| Crystal | Space group | System | Functional | Result |
|---|---|---|---|---|
| CaCuO$_{2}$ | I4$_{1}$/amd, tetragonal | - | r²SCAN+U | mass density 4.66 g/cc |
| TiTa2O7 | Pnna | no spin | r²SCAN+rVV10 | mass density 7.66 g/cc; E$_{coh}$ 7.32 eV atom⁻¹ |
| UReO$_{6}$ | P2$_{1}$2$_{1}$2$_{1}$, orthorhombic | - | r²SCAN+rVV10 | mass density 6.89 g/cc; E$_{compound}$ − E$_{competing}$ phases 46 meV atom⁻¹; E$_{coh}$ 6.35 eV atom⁻¹ |
| Ga$_{2}$MoO$_{5}$ | P2$_{1}$/c, monoclinic | - | r2SCAN | mass density 6.49 g/cc; E$_{compound}$ − E$_{competing}$ phases 34 meV atom⁻¹; E$_{coh}$ 5.25 eV atom⁻¹; Fermi-level density of states 0.07 per eV per atom |